PET-MAD-S 1.6 (machine-learned potential) run on LiSr2CuAs2 in P-6m2 finished: ΔEf = -1.08 eV atom⁻¹
HSE06 run on AuRhS2 in R-3m finished: ΔEf = -0.58 eV atom⁻¹
GGA-PBEsol run on CaNiCu4 in P-6m2 finished: ΔEf = -0.12 eV atom⁻¹
HSE06 run on WMo2Ni in I4/mmm finished: ΔEf = 0.34 eV atom⁻¹
HSE06 run on BaMg3O4 in Cmmm finished: ΔEf = -2.37 eV atom⁻¹
HSE06 run on Sc3Bi2Se in Immm finished: ΔEf = -1.13 eV atom⁻¹
r2SCAN-L run on MgPd2Al in Fm-3m finished: ΔEf = -0.78 eV atom⁻¹
r2SCAN+rVV10 run on Hf3NbCN2 in I4mm finished: ΔEf = -1.33 eV atom⁻¹
PET-MAD-S 1.6+D3(BJ) (machine-learned potential) run on K2SeI4 in I4/mmm finished: ΔEf = -1.18 eV atom⁻¹
LDA run on CsRb2TcO4 in I-4 (remark: doubtful: it relaxed to a cell whose proportions differ from the given one's by over 8%) finished: ΔEf = -1.81 eV atom⁻¹
LDA run on ordered InAs0.2Sb0.8 in Imm2 (remark: doubtful: it includes the strain energy of another functional's geometry) finished: ΔEf = -0.09 eV atom⁻¹
MACE-MPA-0 (machine-learned potential) run on Mg2Pb2SnS5 in R3m finished: ΔEf = -0.81 eV atom⁻¹
optB88-vdW run on ScZr2Al in I4/mmm finished: ΔEf = -0.29 eV atom⁻¹
vdW-DF2 run on VNi2Ag in P4/mmm finished: ΔEf = 0.00 eV atom⁻¹
r²SCAN run on Zr2LiS4 in P2/m finished: ΔEf = -1.81 eV atom⁻¹
GGA-PBEsol run on CaTaP2 in R-3m finished: ΔEf = -0.96 eV atom⁻¹